Calculated properties

When CaLiRbTe2 (space group I-4m2) is calculated with r2SCAN, the E_form is -1.42 eV atom⁻¹.
When Bi4AgAu (space group P4/mmm) is calculated with PBEsol, the volume is 28.1 Å3/atom.
When open-framework silicon (Si24) (-1.6% uniaxial strain along [010]) is calculated with spline MEAM (force field), the lowest optical phonon frequency at Γ (imaginary shown as negative) is 66.99 cm⁻¹.
We ran MACE-MPA-0 (machine-learned potential) on PdSrH6 (space group R-3m) (-2.25% uniaxial strain along [0001]) and found that its volume is 10.3 Å3/atom.
When CoTe5 (space group P2/m) (at 3 GPa) is calculated with LDA (remark: without LO-TO splitting), the top zone-centre optical mode is 249 cm⁻¹.
When Ni2Nb (space group Immm) is calculated with PET-OMat-S (machine-learned potential), the bulk modulus B is 186 GPa.
We ran PBEsol+D3(BJ) on Zn5MgS4Se2 (space group P3m1) (+1% biaxial strain in the (0001) plane) and found that its calculated minimum direct energy gap is 1.916 eV.
When Ba4PtP (space group P2/m) (+1% biaxial strain in the (010) plane, other dimensions held) is calculated with HSE06, the density of states within about 0.2 eV of the Fermi energy is 0.530 states/eV per atom.